Computed values

crystal	symmetry	case	method	remark	result
Li5AgSb2O8	P-4, tetragonal	-	GGA-PBEsol	-	mean electron effective mass 0.43 m_e
BaHSI	P63mc, hexagonal	-	r²SCAN	-	mean electron effective mass 0.76 m_e
Pd2InF8	C2/m	+1% uniaxial strain along [010]	PET-MAD-S 1.6 (machine-learned potential)	-	volume 14 Å³/atom
YPb2BiO6	C2/m	on the lattice of YPb2SbO6	r²SCAN	-	mean electronic relative permittivity 5.642; long-wavelength refractive index (mean over directions) 2.375
Ag3SbO4	P-43n, cubic	+1% uniaxial strain parallel to [110]	HSE	without LO-TO splitting	highest zone-center phonon frequency 714 cm-1
CaAs2S4	R-3m	-	SevenNet-l3i5+D3(BJ) (machine-learned potential)	-	shear modulus (Hill average) 21.24 GPa; Young's modulus (Hill average) 55.85 GPa; elastic constant C11 95.91 GPa; elastic constant C12 50.11 GPa; elastic constant C13 31.65 GPa; elastic constant C33 57.37 GPa
Nb3WS8	C2/m, monoclinic	-	rVV10	-	theoretical band gap 0.0 eV
ZrRhPtIn	I-4m2	-	r²SCAN	-	volume 17 Å³/atom